Simulation summary

the aqueous cleavage of the In-N bond of [In(OH)3-NH2]⁻ (a cluster model of InN in an alkali) by HF2⁻ (3 further explicit waters, etchant at 1 mol/L, a path on which the metal first binds the new group) was studied in ωB97M-V/C-PCM//B3LYP-D4 (remark: this method missed its lab check; the change with temperature is unreliable; continuum solvation is poor at so high a charge; the metal has fewer neighbors than in many solids, so may react far more easily than its film; the metal may hold too few waters; ωB97M-V's barriers on metals are below measured ones), where its log10 of the per-bond transition state theory rate in s⁻¹ at 80 °C in 1 M etchant equals 9.0.

the aqueous cleavage of the Si-N bond of Si(CH3)2(NH2)-NHSiH3 (a cluster model of SiCN) by acid hydrolysis with H3O⁺ (3 further explicit waters, etchant at 1 mol/L, associative path) was studied in r2SCAN-D4/SMD//B3LYP-D4 (remark: this method missed its lab check; the change with temperature is unreliable; ωB97M-V's Si-N barriers are far below those from measured etch rates), where its log10 of the per-bond transition state theory rate in s⁻¹ at 80 °C in 1 M etchant equals 7.2 and its log10 of the per-bond transition state theory rate in s⁻¹ at 160 °C in 1 M etchant equals 7.8.

Within LC-ωPBE-D3(BJ)/SMD//B3LYP-D4, HCl-mediated Si–O bond scission in the SiO2 model cluster Si(OH)2F-OSiH3 in water (3 further explicit waters, etchant at 1 mol/L, its parts already together, direct path with no adduct) (remark: this method missed its lab check; the change with temperature is unreliable) is found to have a log10(k_Eyring/s⁻¹) per bond at 80 °C with 1 mol/L pre-associated etchant of -1.3.

the aqueous etch step in which OH⁻ breaks the Si-N bond of Si(OH)2-NH in silicon nitride modeled as the ring cluster Si(OH)2NH(SiH2NH)3 (3 further explicit waters, etchant at 1 mol/L, associative path) was studied in r2SCAN-D4/SMD//B3LYP-D4 (remark: this method missed its lab check; the change with temperature is unreliable; ωB97M-V's Si-N barriers are far below those from measured etch rates), where its log10 of the per-bond transition state theory rate in s⁻¹ at 80 °C in 1 M etchant equals 2.9.

Within LC-ωPBE-D3(BJ)/SMD//B3LYP-D4, the aqueous oxidation of the Si-Si bond of SiH2(OH)-SiF3 (a cluster model of silicon) by HO2⁻ (3 further explicit waters, etchant at 1 mol/L, multistep oxidation) (remark: this method missed its lab check; the change with temperature is unreliable) is found to have a log10 of the per-bond transition state theory rate in s⁻¹ at 80 °C in 1 M etchant of 4.6.

Within LC-ωPBE-D3(BJ)/SMD//B3LYP-D4, the aqueous cleavage of the In-O bond of In(OH)F(H2O)-OIn(OH)2(H2O) (a cluster model of In2O3) by acid hydrolysis with H3O⁺ (3 further explicit waters, etchant at 1 mol/L, hydrolysis) (remark: this method missed its lab check; the change with temperature is unreliable; the metal has fewer neighbors than in many solids, so may react far more easily than its film; the metal may hold too few waters; ωB97M-V's barriers on metals are below measured ones; forms with a further bridge, which can be much lower, were left out) is found to have a log10 of the per-bond transition state theory rate in s⁻¹ at 80 °C in 1 M etchant of 4.6 and a log10 of the per-bond transition state theory rate in s⁻¹ at 160 °C in 1 M etchant of 5.9.

Within LC-ωPBE-D3(BJ)/SMD//B3LYP-D4, the cleavage of the Si–H bond in the Si(GeH3)(OH)2–H cluster model of SiGe by OH⁻ in aqueous solution (3 further explicit waters, etchant at 1 mol/L, associative path) (remark: this method missed its lab check; the change with temperature is unreliable) is found to have a log10 of the per-bond transition state theory rate in s⁻¹ at 80 °C in 1 M etchant of 4.4.

Within ωB97M-V/C-PCM//B3LYP-D4, the breaking of the Si–Cl bond in Si(OH)3-Cl by aqueous HF2⁻ (3 further explicit waters, etchant at 1 mol/L, associative path) (remark: this method missed its lab check; the change with temperature is unreliable) is found to have a log10 of the per-bond transition state theory rate in s⁻¹ at 80 °C in 1 M etchant of 7.7.

the aqueous cleavage of the Hf-O bond of Hf(OH)3-OAl(OH)2(H2O) (a cluster model of doped or mixed HfO2) by HF with H3O⁺ (3 further explicit waters, etchant at 1 mol/L, its parts already together, a path on which the metal first binds the new group) was studied in r2SCAN-D4/SMD//B3LYP-D4 (remark: this method missed its lab check; the change with temperature is unreliable; the metal has fewer neighbors than in many solids, so may react far more easily than its film; the metal may hold too few waters; ωB97M-V's barriers on metals are below measured ones; forms with a further bridge, which can be much lower, were left out), where its log10(k_Eyring/s⁻¹) per bond at 80 °C with 1 mol/L pre-associated etchant equals 6.5.

the B-N hydrolysis step in acidic wet etching of SiBN (modeled by the B(OH)2-NHSiH3 cluster) with aqueous H3O⁺ (3 further explicit waters, etchant at 1 mol/L, associative path) was studied in r2SCAN-D4/SMD//B3LYP-D4 (remark: this method missed its lab check; the change with temperature is unreliable), where its log10 of the per-bond transition state theory rate in s⁻¹ at 80 °C in 1 M etchant equals 3.8 and its log10 of the per-bond transition state theory rate in s⁻¹ at 160 °C in 1 M etchant equals 3.8.

Within DLPNO-CCSD(T)/CBS//B3LYP-D4 plus ωB97M-V/SMD solvation, the aqueous cleavage of the Si-N bond of Si(NH2)2F-NHSiH3 (a cluster model of silicon nitride) by OH⁻ (3 further explicit waters, etchant at 1 mol/L, associative path) (remark: this method missed its lab check; the change with temperature is unreliable; ωB97M-V's Si-N barriers are far below those from measured etch rates) is found to have a log10 of the per-bond transition state theory rate in s⁻¹ at 80 °C in 1 M etchant of 2.8.

the Si-O hydrolysis step in acidic wet etching of SiO2 (modeled by the Si(OSiH3)2(OCH3)-OSiH3 cluster) with aqueous H3O⁺ (3 further explicit waters, etchant at 1 mol/L, associative path) was studied in ωB97M-V/C-PCM//B3LYP-D4 (remark: this method missed its lab check; the change with temperature is unreliable; probably too high, as the hydronium must stay beside the bond), where its log10 of the per-bond transition state theory rate in s⁻¹ at 80 °C in 1 M etchant equals -2.5 and its log10 of the per-bond transition state theory rate in s⁻¹ at 160 °C in 1 M etchant equals -1.6.

Within r2SCAN-D4/SMD//B3LYP-D4, the aqueous cleavage of the Si-H bond of Si(SiH3)(NH2)(OH)-H (a cluster model of silicon with nitrogen) by F⁻ (3 further explicit waters, etchant at 1 mol/L, associative path) (remark: this method missed its lab check; the change with temperature is unreliable) is found to have a log10 of the per-bond transition state theory rate in s⁻¹ at 80 °C in 1 M etchant of 1.3.

Within ωB97M-V/C-PCM//B3LYP-D4, the aqueous cleavage of the Si-O bond of Si(OH)3-OSi(OH)3 (a cluster model of SiO2) by water (helped by NH3) (3 further explicit waters, etchant at 1 mol/L, associative path) (remark: this method missed its lab check; the change with temperature is unreliable) is found to have a log10 of the per-bond transition state theory rate in s⁻¹ at 80 °C in 1 M etchant of 2.7.

Within DLPNO-CCSD(T)/CBS//B3LYP-D4 plus ωB97M-V/SMD solvation, the HF-promoted hydrolytic cleavage of the B–F bond in the [B(OH)F2-F]⁻ anion in water (3 further explicit waters, etchant at 1 mol/L, dissociative path) (remark: this method missed its lab check; the change with temperature is unreliable; rough, as its top isn't a saddle) is found to have a log10 of the per-bond transition state theory rate in s⁻¹ at 80 °C in 1 M etchant of -1.3.

Within LC-ωPBE-D3(BJ)/SMD//B3LYP-D4, the aqueous cleavage of the Si-O bond of SiF2-O in the ring SiF2O(SiH2O)2 (a cluster model of strained SiO2) by acid hydrolysis with H3O⁺ (3 further explicit waters, etchant at 1 mol/L, associative path) (remark: this method missed its lab check; the change with temperature is unreliable; probably too high, as the hydronium must stay beside the bond) is found to have a log10 of the per-bond transition state theory rate in s⁻¹ at 80 °C in 1 M etchant of 0.2 and a log10 of the per-bond transition state theory rate in s⁻¹ at 160 °C in 1 M etchant of 0.8.

Within r2SCAN-D4/SMD//B3LYP-D4, the aqueous cleavage of the Si-H bond of SiH(SiH3)2-H (a cluster model of silicon) by OH⁻ with N(CH3)4⁺ (3 further explicit waters, etchant at 1 mol/L, its parts already together, associative path) (remark: this method missed its lab check; the change with temperature is unreliable; rough, as its top isn't a saddle) is found to have a log10(k_Eyring/s⁻¹) per bond at 80 °C with 1 mol/L pre-associated etchant of 1.7.

Within PBE0-D3(BJ)/SMD//B3LYP-D4, HCl-mediated Hf–O bond scission in the HfO2 model cluster Hf(OH)2F-OHf(OH)3 in water (3 further explicit waters, etchant at 1 mol/L, its parts already together, a path on which the metal first binds the new group) (remark: this method missed its lab check; the change with temperature is unreliable; the metal has fewer neighbors than in many solids, so may react far more easily than its film; the metal may hold too few waters; ωB97M-V's barriers on metals are below measured ones; forms with a further bridge, which can be much lower, were left out) is found to have a log10(k_Eyring/s⁻¹) per bond at 80 °C with 1 mol/L pre-associated etchant of 5.5.

the aqueous-phase reaction of HF and H3O⁺ with the Si cluster model SiH2(SiH3)-SiH3 that breaks the Si–Si bond (3 further explicit waters, etchant at 1 mol/L, its parts already together, direct path with no adduct) was studied in PBE0-D3(BJ)/SMD//B3LYP-D4 (remark: this method missed its lab check; the change with temperature is unreliable), where its log10(k_Eyring/s⁻¹) per bond at 80 °C with 1 mol/L pre-associated etchant equals -9.3.

Within PBE0-D3(BJ)/SMD//B3LYP-D4, the aqueous cleavage of the Ge-Ge bond of Ge(GeH3)(SiH3)(OH)-GeH3 (a cluster model of SiGe) by water (3 further explicit waters, in pure water, direct path with no adduct) (remark: this method missed its lab check; the change with temperature is unreliable; ωB97M-V's barriers for Ge and SiGe are far above those from measured etch rates) is found to have a log₁₀(k_TST/s⁻¹) per bond (pure H₂O, 80 °C) of -9.6 and a log₁₀(k_TST/s⁻¹) per bond (pure H₂O, 160 °C) of -7.0.

the oxidative attack of aqueous HO2⁻ on the Si–Ge bond of the Si(GeH3)F2–GeH3 cluster model of SiGe (3 further explicit waters, etchant at 1 mol/L, multistep oxidation) was studied in PBE0-D3(BJ)/SMD//B3LYP-D4 (remark: this method missed its lab check; the change with temperature is unreliable; another path, with a much lower barrier, may be taken instead; ωB97M-V's barriers for Ge and SiGe are far above those from measured etch rates), where its log10 of the per-bond transition state theory rate in s⁻¹ at 80 °C in 1 M etchant equals 7.4.

Within ωB97M-V/C-PCM//B3LYP-D4, the oxidative attack of aqueous HO2⁻ on the Ge–Si bond of the GeH(GeH3)2–SiH3 cluster model of SiGe (3 further explicit waters, etchant at 1 mol/L, multistep oxidation) (remark: this method missed its lab check; the change with temperature is unreliable; ωB97M-V's barriers for Ge and SiGe are far above those from measured etch rates) is found to have a log10 of the per-bond transition state theory rate in s⁻¹ at 80 °C in 1 M etchant of 6.8.

Within PBE0-D3(BJ)/SMD//B3LYP-D4, the aqueous cleavage of the Ge-O bond of GeH2(SiH3)-OH (a cluster model of SiGe) by H2O2 (keeping its O-O bond) (3 further explicit waters, etchant at 1 mol/L, associative path) (remark: this method missed its lab check; the change with temperature is unreliable) is found to have a log10 of the per-bond transition state theory rate in s⁻¹ at 80 °C in 1 M etchant of -1.4.

the aqueous cleavage of the Si-O bond of Si(CH3)3-OSiH3 (a cluster model of a low-k organosilicate) by H2O2 (keeping its O-O bond) (3 further explicit waters, etchant at 1 mol/L, associative path) was studied in r2SCAN-D4/SMD//B3LYP-D4 (remark: this method missed its lab check; the change with temperature is unreliable), where its log10 of the per-bond transition state theory rate in s⁻¹ at 80 °C in 1 M etchant equals -7.0.